r2SCAN and r2SCAN+rVV10 run on NaBaP (P-62m) finished: no = 2.696, refractive index for polarisation parallel to the c-axis = 2.720
r2SCAN+U and HSE06 run on NiIn₂SnO₆ (R3, #146) finished: static εr = 11.1
r2SCAN and r2SCAN+rVV10 run on WMo₂Se₂S₄ (P3m1, #156) finished: clamped-ion dielectric permittivity ε(∞) = 11.3, ε_ionic = 0.14, refractive index n = 3.36, birefringence Δn = 1.498, normal-incidence reflectance below the band gap = 0.293, electronic polarizability αe = 32.4 Å³ per formula unit
r2SCAN run on Nb₃N₂ (R-3c, #167) finished: phonon energy at which the cumulative resistivity at 77 K reaches 50% of its total = 21 meV
r2SCAN+rVV10 run on Sr₂CuCl₆ (P2₁/c, #14) finished: u_rms(Sr) along a at 298 K = 0.133 Å, rms vibrational amplitude of Sr in the b direction at 298 K = 0.114 Å, rms thermal displacement of Sr atoms parallel to c at 298 K = 0.123 Å, u_rms(Cu) along a at 298 K = 0.128 Å, rms vibrational amplitude of Cu in the b direction at 298 K = 0.154 Å, rms thermal displacement of Cu atoms parallel to c at 298 K = 0.112 Å
r2SCAN run on Na3Sn2ClF6 (R-3c) (remark: without LO-TO splitting) finished: highest-frequency Γ mode without LO–TO splitting = 505 cm-1
r2SCAN run on MgInGaO4 (R3m) finished: frequency of the highest polar LO mode = 683 cm-1
r2SCAN run on calcite-type ScBO₃ finished: single-axis r.m.s. amplitude of vibration of B at 0 K = 5.1 pm, single-axis r.m.s. amplitude of vibration of B at room temperature = 6.7 pm, single-axis r.m.s. amplitude of vibration of O at 0 K = 5.4 pm, single-axis r.m.s. amplitude of vibration of O at room temperature = 7.5 pm, single-axis r.m.s. amplitude of vibration of Sc at 0 K = 4.1 pm, single-axis r.m.s. amplitude of vibration of Sc at room temperature = 6.5 pm